According to r2SCAN+rVV10, a surface Si atom (bonded to 3 Si and 4 Ti, and to Al of the adsorbate; 0.5 Å below the adsorbate-free surface's top heavy atom) beside reacted AlMeCl2 (inserted into a surface bond) on bare C54-TiSi2(001) (coverage 0.64 per nm²) (remark: the thin slab distorts; the surface is metastable, as it has a lower form; other products may be lower) has a minimum Si–Si bond length of 2.32 angstrom, a longest Si–Si bond length of 2.37 angstrom, a shortest Si–Ti bond length of 2.55 angstrom, a maximum bond distance r_max(Si–Ti) of 2.89 angstrom and a length of the Si-Al bond to the adsorbed species of 2.59 angstrom.